Calculated properties

| compound | case | functional | remark | result |
|---|---|---|---|---|
| short-circuited Pt/o-Hf0.5Zr0.5O2/Pt heterostructure (polar Pca2_1 phase, all layers (111)-oriented) | 6 cation planes thick, ordered alloy, fcc Pt strained to fit the film, abrupt single-domain model, polarization counted from cubic fluorite, with Y in place of all the outermost cations and 1/2 O removed for each outermost cation at its top interface, polarized away from the top interface, planes counted from the interface that the polarization points away from | r2SCAN+rVV10 | not checked against measurements | out-of-plane polar cation–anion displacement in cation layer 2 0.12 angstrom; out-of-plane polar cation–anion displacement in cation layer 3 0.13 angstrom; out-of-plane polar cation–anion displacement in cation layer 4 0.13 angstrom; out-of-plane polar cation–anion displacement in cation layer 5 0.13 angstrom; out-of-plane polar cation–anion displacement in cation layer 6 0.19 angstrom |
| orthorhombic (Pca2_1) ZrO2(111) ferroelectric capacitor with Ru(0001) electrodes at zero bias | 6 cation planes thick, hcp Ru strained to fit the film, abrupt single-domain model, polarization counted from cubic fluorite, with 1/2 O removed and 1/2 F added for each outermost cation at its top interface, polarized away from the top interface, planes counted from the interface that the polarization points away from | r2SCAN+rVV10 | not checked against measurements | out-of-plane polar cation–anion displacement in cation layer 2 0.19 angstrom; out-of-plane polar cation–anion displacement in cation layer 3 0.19 angstrom; out-of-plane polar cation–anion displacement in cation layer 4 0.19 angstrom; out-of-plane polar cation–anion displacement in cation layer 5 0.19 angstrom; out-of-plane polar cation–anion displacement in cation layer 6 0.24 angstrom |
| a shorted capacitor of polar (Pca21) HfO2 (001) between N-ended HfN(111) electrodes | 8 cation planes thick, rock-salt HfN strained to fit the film, abrupt single-domain model, polarization counted from cubic fluorite, planes counted from the interface that the polarization points away from | r2SCAN+rVV10 | not checked against measurements; the electrode is strained by up to 5.8%; an electrode reconstructed | out-of-plane polar cation–anion displacement in cation layer 2 0.28 angstrom; out-of-plane polar cation–anion displacement in cation layer 3 0.31 angstrom; out-of-plane polar cation–anion displacement in cation layer 4 0.31 angstrom; out-of-plane polar cation–anion displacement in cation layer 5 0.32 angstrom; out-of-plane polar cation–anion displacement in cation layer 6 0.33 angstrom; out-of-plane polar cation–anion displacement in cation layer 7 0.31 angstrom |
| (001)-oriented polar orthorhombic Hf0.5Zr0.5O2 (space group Pca2_1) between short-circuited titanium-terminated TiN(111) electrodes | 8 cation planes thick, ordered alloy, rock-salt TiN strained to fit the film, abrupt single-domain model, polarization counted from cubic fluorite, with Mo in place of the metal of the electrode's first plane at its top interface, polarized toward the top interface, planes counted from the interface that the polarization points away from | r2SCAN+rVV10 | not checked against measurements | out-of-plane polar cation–anion displacement in cation layer 2 0.31 angstrom; out-of-plane polar cation–anion displacement in cation layer 3 0.32 angstrom; out-of-plane polar cation–anion displacement in cation layer 4 0.33 angstrom; out-of-plane polar cation–anion displacement in cation layer 5 0.33 angstrom; out-of-plane polar cation–anion displacement in cation layer 6 0.34 angstrom; out-of-plane polar cation–anion displacement in cation layer 7 0.34 angstrom |